Calculated properties

Calculations on a surface Ta atom (bonded to 5 N, and to O of the adsorbate; 0.5 Å below the adsorbate-free surface's top heavy atom) beside reacted H2O (split into OH (on Ta) and H (on N)) on distorted cubic TaN(100) without adsorbates (adsorbed at a surface density of 0.65 × 10¹⁴ per cm²) with r2SCAN ΔSCF on r2SCAN+rVV10 geometries (remark: its lab check passed, but had no case like this; the thin slab distorts; the surface is metastable, as it has a lower form; the slab is probably too thin, so it may be 0.4 eV off; other products may be lower) yield a Ta 4f7/2 core-level shift with respect to the substrate line of 0.45 eV, an initial-state contribution to the substrate-referenced tantalum 4f7/2 binding-energy shift of 0.38 eV and a Ta 4f7/2 core-level shift from the substrate line (final-state part only) of 0.07 eV.